Relaxed structures from a DFT study of the recoil ejection of Br from the surface of initially bare Mo(110), then modified (added Br: 7.2 per nm²)

They can include metastable forms, forms that only their symmetry keeps from distorting, and reference structures, such as a clean host or a free molecule. Many lattices were held, and may come from another functional. Learned potentials proposed many of the starting structures, and made any amorphous part.

A slab (6 Br and 60 Mo atoms), relaxed in r2SCAN with the first 24 atoms held:
66
Lattice="10.4275 0 0 -3.7918 8.0437 0 0 0 25" pbc="T T F"
Mo 1.422 0.67 2
Mo 6.636 0.67 2
Mo -0.948 2.011 2
Mo 4.266 2.011 2
Mo 1.896 3.352 2
Mo 7.11 3.352 2
Mo -0.474 4.692 2
Mo 4.74 4.692 2
Mo -2.844 6.033 2
Mo 2.37 6.033 2
Mo 0 7.373 2
Mo 5.214 7.373 2
Mo 0 0 4.223
Mo 5.214 0 4.223
Mo 2.844 1.341 4.223
Mo 8.058 1.341 4.223
Mo 0.474 2.681 4.223
Mo 5.688 2.681 4.223
Mo -1.896 4.022 4.223
Mo 3.318 4.022 4.223
Mo 0.948 5.363 4.223
Mo 6.162 5.363 4.223
Mo -1.422 6.703 4.223
Mo 3.792 6.703 4.223
Mo 6.636 0.675 6.431
Mo -0.948 2.009 6.441
Mo 1.894 3.348 6.437
Mo 4.74 4.696 6.431
Mo -2.844 6.031 6.441
Mo -0.002 7.37 6.437
Mo 1.422 0.678 6.466
Mo 4.266 2.006 6.457
Mo 7.111 3.348 6.455
Mo -0.474 4.7 6.466
Mo 2.37 6.028 6.457
Mo 5.215 7.37 6.455
Mo 5.673 2.712 8.644
Mo 3.778 6.734 8.644
Mo 5.206 0.003 8.688
Mo 2.85 1.333 8.677
Mo 8.057 1.348 8.687
Mo 0.471 2.683 8.716
Mo -1.889 4.014 8.681
Mo 3.31 4.025 8.688
Mo 0.954 5.355 8.677
Mo 6.161 5.37 8.687
Mo -1.425 6.704 8.716
Mo -3.785 8.036 8.681
Mo 6.601 0.736 10.739
Mo 4.706 4.758 10.739
Mo -0.919 1.962 10.771
Mo 1.916 3.3 10.779
Mo -2.815 5.984 10.772
Mo 0.02 7.321 10.779
Mo 1.387 0.731 10.916
Mo 4.287 2.034 10.899
Mo 7.083 3.348 10.901
Mo -0.509 4.753 10.916
Mo 2.391 6.056 10.899
Mo 5.187 7.37 10.901
Br 3.34 0.591 12.976
Br 8.792 3.159 12.975
Br 5.259 3.593 12.981
Br 1.445 4.613 12.976
Br 6.896 7.181 12.975
Br 3.363 7.615 12.981
